First-principles data

full-Heusler Co2TiSi, double counting: fixed, bands: pbesol, kelvin: 600 by PBEsol+DMFT at 600 K with a fixed double counting, paramagnetic → charge gap of the paramagnetic DMFT solution 0.0 eV, mass enhancement m*/m from DFT+DMFT 1.85, DMFT electronic specific heat coefficient per formula unit 21.9 mJ/(mol K²), largest screened local moment along one axis from paramagnetic DMFT 0.46 μ_B, maximum root-mean-square z component of the instantaneous local moment in DMFT 1.57 μ_B
V9GaSn2 in P-3c1, (10-10)-oriented surface by DFT-r2SCAN → E_surf 1.79 J/m^2